Computed values

HSE06 predicts that a neutral Hf vacancy (next to 6 Hf, 3 Nb and 3 Ti) in Hf2Ti3Nb3C4 [P3m1] (48-atom cell) has a density of states within about 0.4 eV of the Fermi level of 0.453 states/eV per atom.

r²SCAN predicts that the (001) surface of YGe [I41/amd] (5.3 Å film) (remark: doubtful) has a density of states within about 0.2 eV of the Fermi level of 0.677 states/eV per atom.

DD-r²SCANH gives GaZn2LiS4 [I-42m] a theoretical widest gap near the Fermi level of 4.411 eV and a theoretical gap between filled and empty levels of 4.411 eV.

r²SCAN+SOC gives a neutral Mg-site vacancy (V_{Mg}) in Pt9ZrMg2 [P4/mmm] (24-atom supercell, referenced to the pure elements) (remark: doubtful: it includes the strain energy of another functional's geometry) a formation energy of 3.42 eV.

HSE06 predicts that Cu-site Pd (Pd_{Cu}) in CuCa4 [Pm-3m] (on 1 of 8 sublattice sites) has a density of states within about 0.4 eV of the Fermi level of 0.747 states/eV per atom.

LDA gives IrWZrHf [F-43m] a volume of 17.0 Å³/atom.

r²SCAN+rVV10 predicts that the RhCoAs2(010) surface [P21/m] (3.5 Å thin film) has a theoretical band gap of 0.00 eV.

SG4 gives the (010) surface of InBiS2 [P21/m] (11.1 Å film) (remark: doubtful: it includes the strain energy of another functional's geometry) a surface energy of 0.31 J/m2.

PBEsol gives Ag2SbAlS4 [P1] a lattice constant a of 5.426 Å, a lattice constant b of 5.734 Å and a lattice constant c of 6.499 Å.

HSE06 gives B-site Be (Be_{B}) in Al2InBP4 [Amm2] (on 1 of 4 sublattice sites) a theoretical widest gap near the Fermi level of 1.243 eV and a theoretical gap between filled and empty levels of 0.000 eV.

r²SCAN predicts that the fcc RuH(001) surface (11.9 Å thin film) has a density of states within about 0.2 eV of the Fermi level of 0.615 states/eV per atom.

HSEsol predicts that CoSiGe [F-43m] has a volume of 13.0 Å³/atom.